First-principles data

SevenNet-l3i5 (machine-learned potential) predicts that a neutral C vacancy (site 3 of 6) in TiTaNbC3 in P3m1 (48-atom cell, from the pure elements) has a defect formation energy of 0.32 eV.

HSE predicts that a neutral Ga-on-Ti antisite in hexagonal TiZnGa in P-6m2, hexagonal (36-atom host supercell, chemical potentials taken from the elemental phases) (remark: doubtful: it includes the strain energy of another functional's geometry) has a defect formation energy of 1.61 eV.

SevenNet-l3i5 (machine-learned potential) gives a neutral Ti-on-Pt antisite in TiIrPt2 in P4/mmm (32-atom cell, from the pure elements) a defect formation energy of -0.43 eV.

GGA-PBEsol predicts that a neutral Ge vacancy (next to 2 Ge, 2 Ir and 4 Ni) in IrNiGe2 in Pmc21 (32-atom cell, from the pure elements) has a defect formation energy of 3.02 eV.

HSE gives a neutral vacant S site (site 2 of 4) in a sheet of Hf3Ti2S4Se6 (30-atom host supercell, chemical potentials taken from the elemental phases) (remark: doubtful: it includes the strain energy of another functional's geometry) a defect formation energy of 3.48 eV.

GGA-PBEsol gives a neutral vacant S site (site 1 of 4) in monoclinic KCr5S8 in C2/m, monoclinic (28-atom host supercell, chemical potentials taken from the elemental phases) (remark: not the ground state) a defect formation energy of 3.07 eV.

r²SCAN+SOC gives a neutral vacant Rh site in orthorhombic YRhPt in Imma, orthorhombic (36-atom host supercell, chemical potentials taken from the elemental phases) (remark: doubtful: it includes the strain energy of another functional's geometry) a defect formation energy of 2.13 eV.

GGA-PBEsol gives a neutral Li-on-vanadium antisite in tetragonal LiVO2 in I41/amd, tetragonal (32-atom host supercell, chemical potentials taken from the elemental phases) a defect formation energy of -0.42 eV.